According to rev-vdW-DF2//r2SCAN+rVV10, the reaction Si-H* + TiBr4 → Si-TiBr3* + HBr on Si(100)-(2×1), with one H on each dimer atom (1.18 nm² cell) (remark: not checked against measurements) has a reaction energy before product desorption, relative to the separated reactants of 0.90 eV, a reaction energy between isolated reactants and isolated products of 1.09 eV and a desorption energy E_des of the gas-phase product of 0.20 eV. At the r2SCAN+rVV10 level, tetrakis(dimethylamido)hafnium adsorbed on a full inhibitor layer of butylamine (bound by BuNH2 + OH* → C4H10N* + H2O; 4.2 per nm²) on OH-terminated amorphous HfO2 (6.7 OH nm⁻²) (1.19 nm² of surface per supercell) (remark: not checked against measurements; one patch of a glass that a learned potential made) shows an E_ads of the molecule (negative = bound) of -0.74 eV. According to PBE0-D3(BJ)//ωB97X-D3(BJ), the electron-induced loss of a singly charged fluorine cation from gas-phase TaF5(CO) leaving neutral TaF4(CO) and 2 free electrons (remark: not checked against measurements) has an E_th (thermochemical, 0 K) of 23.09 eV. At the vdW-DF2 level, SiF4/Co(0001), clean surface (molecular adsorption, coverage 1.19 nm⁻²) (remark: the same calculation in r2SCAN+rVV10 missed its lab check) shows an adsorption energy (negative if bound) of -0.21 eV.